Calculated properties

Formula	Symmetry	System	Functional	a-axis lattice constant [Å]	b-axis lattice constant [Å]	c [Å]	Average bond length at the dopant site (4 nearest neighbors) [Å]	ΔV_atom/V_atom [%]
ordered AlP0.25As0.75	Amm2, No. 38	mercury-on-aluminum substitution (HgAl) (next to 2 As and 2 P), 1 out of 32	DFT (r2SCAN)	3.989	7.960	11.29	2.586	0.616